r²SCAN gives LiBTeO5 (110) in P21/c a surface energy of 0.57 J m-2. r²SCAN predicts that SnIn16Se8S15 (11-1) in Cm (remark: perhaps lowered by a distortion) has a surface energy of 0.30 J m-2. r²SCAN gives La5NSe4 (103) in P-1 a surface energy of 0.57 J m-2. r²SCAN gives Sn8Ir3Ru (111) in Pm-3m a surface energy of 0.84 J m-2. r²SCAN+rVV10 gives chalcopyrite silver gallium ditelluride (101) a surface energy of 0.44 J m-2. r²SCAN predicts that the (114) surface of K2NiF4-type Ca2SiO4 in I4/mmm has a surface energy of 1.12 J m-2. r²SCAN+rVV10 gives the (0001) surface of Sc3Te4 in R-3m a surface energy of 0.16 J m-2. r²SCAN predicts that the (013) surface of Mn3Fe in Pmmm has a surface energy of 1.92 J m-2. r²SCAN gives Pt2ReTa4 (001) in P21/m a surface energy of 2.33 J m-2. PBEsol predicts that W4Y5LaSb2O24 (110) in P2 has a surface energy of 0.84 J m-2. r²SCAN gives OsHf16Zn15O48 (101) in P1 (remark: perhaps lowered by a distortion) a surface energy of 1.57 J m-2. r²SCAN predicts that Mg9W12O2H2S24Br16 (0001) in P3 has a surface energy of 0.02 J m-2. r²SCAN+rVV10 predicts that BiK2RbSe3 (100) in P213 has a surface energy of 0.32 J m-2. r²SCAN predicts that the (211) surface of ZnGa2SiAs4 in I-42m has a surface energy of 0.82 J m-2. r²SCAN predicts that GaAg2O3 (110) in C2/m (remark: may be polar) has a surface energy of 0.82 J m-2. r²SCAN predicts that Bi3GeVMoO12 (021) in P2 has a surface energy of 0.56 J m-2. r²SCAN+rVV10 predicts that the (110) surface of π-SnSe in P213 has a surface energy of 0.36 J m-2. r²SCAN predicts that a (011)-oriented surface of barium zinc oxysulfide (BaZnOS) in Cmcm has a surface energy of 0.62 J m-2. r²SCAN+rVV10 gives In2PdI8 (20-1) in C2/m a surface energy of 0.11 J m-2. r²SCAN+rVV10 predicts that Th2CAs (110) in I-42d has a surface energy of 1.34 J m-2. r²SCAN gives Pt3Te8 (11-20) in R-3 a surface energy of 0.28 J m-2. r²SCAN predicts that Sr4Ba3Ge13 (10-10) in P3 has a surface energy of 0.52 J m-2. r²SCAN gives the (120) surface of Zr2TiNi2 in Pnnm (no spin) a surface energy of 1.97 J m-2. r²SCAN predicts that PdFe3Zr2 (11-26) in R-3m has a surface energy of 2.27 J m-2.